Computed values

We ran PET-OMAD-S (machine-learned potential) on MgTiRh4Zn2 [P4/mmm] (+1.2% shear strain between [100] and [001]) and found that its strain-induced change in total energy is 0.607 meV atom⁻¹ and its shear stress is 1.185 GPa.
We ran PET-OMAD-S (machine-learned potential) on Li7Mg5Ni4Ag2 [#8] (biaxial ε_∥ = +1%, (001) plane) and found that its volume is 15.0 Å³/atom.
We ran r²SCAN on Sc2Al3BN6 [R3] (+2% biaxial strain in the (0001) plane) and found that its effective mass of electrons is 1.55 m_0.
We ran vdW-DF2 on Sc2Ru4GaIn [#123] and found that its E_f is -0.32 eV per atom.
We ran GGA-PBEsol on Co3Ni [#187] (ε_biax = +1% in the (0001) plane, all other strains zero) and found that its DOS within ~0.2 eV of E_F is 0.981 states/eV per atom, its Fermi velocity averaged over the Fermi surface is 3.005 10⁵ m/s, its spin polarization near the Fermi level is -67.79 % and its maximum atom-resolved spin moment is 1.703 μB.
We ran GGA-PBEsol on TiCo2 [#141] and found that its DOS within ~0.4 eV of E_F is 1.112 states/eV per atom and its spin polarization near the Fermi level is -5.82 %.
We ran PET-MAD-S 1.6+D3(BJ) (machine-learned potential) on HfS3 [Cmcm] (+2% biaxial strain in the (010) plane, other dimensions held) and found that its strain-induced change in total energy is 6.933 meV atom⁻¹ and its direction-averaged in-plane stress σ_ip (positive for tension) is 2.599 GPa.
When SrAuIn3 [I4mm] is calculated with HSEsol, the volume is 25.5 Å³/atom.
We ran MACE-MPA-0 (machine-learned potential) on Ru6In5Sn [#65] and found that its volume is 16.9 Å³/atom.
When TaMo4 [#12] is calculated with GGA-PBEsol, the DOS within ~0.2 eV of E_F is 0.514 states/eV per atom.
We ran GGA-PBEsol on Sn2SeS3 [#26] (with the lattice vectors of Pb2SeS3) and found that its R(589 nm) is 46.14 %, its real part of the complex refractive index at 589 nm is 3.878, its Im(ñ) at 589 nm is 2.237, its real part of the complex refractive index at 193 nm is 1.227 and its Im(ñ) at 193 nm is 1.938.
When Cs2AuBi [#63] (biaxial ε_∥ = +1.5%, (100) plane) is calculated with HSE, the a is 11.87 Å, the b is 8.230 Å, the lattice parameter c is 7.607 Å, the mass per unit volume is 6.005 g cm⁻³, the average nearest-neighbor distance is 3.260 Å and the d_min(Bi–first shell) is 2.754 Å.
We ran DFT-LDA on CrCu5 [#65] (with the lattice vectors of CrNi5) and found that its DOS within ~0.2 eV of E_F is 0.568 states/eV per atom, its spin polarization near the Fermi level is 1.14 % and its maximum atom-resolved spin moment is 2.429 μB.
We ran BEEF-vdW on Ru4IrCo [#156] (under uniaxial strain of -0.8% in the [11-20] direction) and found that its DOS within ~0.2 eV of E_F is 0.984 states/eV per atom, its spin polarization near the Fermi level is -1.86 %, its maximum atom-resolved spin moment is 1.489 μB, its strain-induced change in total energy is 1.325 meV atom⁻¹ and its uniaxial tensile stress (negative in compression) is -3.736 GPa.
When YbI2 (ytterbium diiodide) [#58] (+5.4% [001]/[100] shear strain) is calculated with r²SCAN, the median photon energy hν for optical transitions is 7.329 eV, the strain-induced change in total energy is 3.286 meV atom⁻¹ and the shear stress is 0.483 GPa.
We ran HSE03 on W3Pt2Ni [#123] and found that its theoretical band gap is 0.00 eV.